Calculated properties

ZrRu4Si3 [P4/mmm] (in the unit cell of ZrRu4Al3) was studied in GGA-PBEsol, where its DOS within ~0.2 eV of E_F equals 0.219 states/eV per atom.
Within AM05, TaTiMo2 [C2/m] (in the unit cell of TaWMo2) is found to have a DOS within ~0.2 eV of E_F of 1.167 states/eV per atom and an average v_F of 4.441 10⁵ m/s.
Within DFT-LDA, Mo2PtAu [Cmmm] is found to have a DOS within ~0.2 eV of E_F of 0.891 states/eV per atom and an average v_F of 3.792 10⁵ m/s.
Hf2V3Ni [R-3m] was studied in HSE, where its DOS within ~0.2 eV of E_F equals 0.638 states/eV per atom.
Within r²SCAN, Sr6AlFeO2 [Fm-3m] (uniaxial strain ∥ [111]: -0.5%) (remark: doubtful: the cell isn't fully relaxed) is found to have a DOS within ~0.2 eV of E_F of 0.500 states/eV per atom, a spin polarisation near the Fermi level of -57.56 %, a maximum atom-resolved spin moment of 2.756 μ_B, an energy relative to the unstrained structure of -31.49 meV/atom and an axial stress under uniaxial loading (tensile positive) of -0.418 GPa.
Rh2CuGa [Fm-3m] was studied in WC, where its DOS within ~0.2 eV of E_F equals 1.004 states/eV per atom and its average v_F equals 3.442 10⁵ m/s.
Within r2SCAN+SOC, AgLa2Y [I-4m2] (remark: doubtful: the average over energy may be far from the value at the Fermi level itself, and can even change the other way) is found to have a DOS within ~0.2 eV of E_F of 1.449 states/eV per atom.
FeNi2HgN [P4/mmm] was studied in LAK, where its DOS within ~0.2 eV of E_F equals 0.377 states/eV per atom, its spin polarisation near the Fermi level equals -19.97 % and its maximum atom-resolved spin moment equals 2.885 μ_B.
Within PBEsol+SOC, HfAl2Mn3 [P4/mmm] (sheared by +3.6% between the [100] and [001] axes) is found to have a DOS within ~0.2 eV of E_F of 1.050 states/eV per atom, a maximum atom-resolved spin moment of 2.743 μ_B and a magnitude of the largest atomic orbital magnetic moment of 0.033 μ_B.
Within HSE, zincblende CoN (pressurized to 12 GPa) is found to have a DOS within ~0.2 eV of E_F of 0.565 states/eV per atom and an average v_F of 6.072 10⁵ m/s.
Y4RuCo [I422] was studied in DFT-LDA, where its DOS within ~0.2 eV of E_F equals 1.194 states/eV per atom.
Within r2SCAN+SOC, NbHfTaC3 [Imm2] is found to have a DOS within ~0.2 eV of E_F of 0.281 states/eV per atom.